Relaxed structures from a DFT study of these cases:
- a (101) superlattice of rutile TiO2 and SnO2; 1 and 3 cation planes in turn, stress-free
- rutile SnO2; stress-free

They can include metastable forms, forms that only their symmetry keeps from distorting, and reference structures, such as a clean host or a free molecule. Many lattices were held, and may come from another functional. Learned potentials proposed many of the starting structures, and made any amorphous part.

A crystal, started in the rutile structure (Sn3TiO8), relaxed in PBEsol with the lattice free:
{"group": "Pc", "cell": {"a": 10.564, "b": 4.732, "c": 5.685, "beta": 97.25}, "sites": [["O", "2a", 0.0683, 0.0485, 0.2408], ["O", "2a", 0.1662, 0.4349, 0.5331], ["O", "2a", 0.3231, 0.0582, 0.9794], ["O", "2a", 0.4227, 0.4411, 0.2736], ["O", "2a", 0.5798, 0.0588, 0.7266], ["O", "2a", 0.6784, 0.4413, 0.0215], ["O", "2a", 0.8354, 0.0647, 0.4704], ["O", "2a", 0.9312, 0.4555, 0.7602], ["Sn", "2a", 0.2447, 0.2505, 0.2528], ["Sn", "2a", 0.5009, 0.2495, 0.9999], ["Sn", "2a", 0.7574, 0.2514, 0.7488], ["Ti", "2a", 0.9982, 0.2546, 0.4721]]}

A crystal, started in the rutile structure (Sn3TiO8), relaxed in r2SCAN+rVV10 with the lattice free:
{"group": "Pc", "cell": {"a": 10.54, "b": 4.714, "c": 5.664, "beta": 97.34}, "sites": [["O", "2a", 0.0688, 0.0476, 0.2398], ["O", "2a", 0.167, 0.4355, 0.5318], ["O", "2a", 0.3233, 0.0578, 0.9783], ["O", "2a", 0.4227, 0.4416, 0.2735], ["O", "2a", 0.5794, 0.0582, 0.7261], ["O", "2a", 0.6781, 0.442, 0.0215], ["O", "2a", 0.8346, 0.0637, 0.4704], ["O", "2a", 0.9309, 0.4555, 0.7617], ["Sn", "2a", 0.245, 0.25, 0.2517], ["Sn", "2a", 0.5008, 0.2497, 0.9996], ["Sn", "2a", 0.757, 0.2514, 0.7487], ["Ti", "2a", 0.9986, 0.2534, 0.4761]]}

A crystal, started in the rutile structure (Sn3TiO8), relaxed in LDA with the lattice free:
{"group": "Pc", "cell": {"a": 10.488, "b": 4.69, "c": 5.632, "beta": 97.41}, "sites": [["O", "2a", 0.068, 0.0465, 0.2401], ["O", "2a", 0.1663, 0.4346, 0.5333], ["O", "2a", 0.3229, 0.0586, 0.9783], ["O", "2a", 0.4226, 0.4404, 0.2741], ["O", "2a", 0.5796, 0.0595, 0.7255], ["O", "2a", 0.6786, 0.4411, 0.0218], ["O", "2a", 0.8351, 0.0649, 0.4692], ["O", "2a", 0.9319, 0.4556, 0.7596], ["Sn", "2a", 0.2443, 0.2498, 0.2521], ["Sn", "2a", 0.5008, 0.2496, 0.9996], ["Sn", "2a", 0.7576, 0.2517, 0.7486], ["Ti", "2a", 0.9987, 0.2532, 0.4769]]}
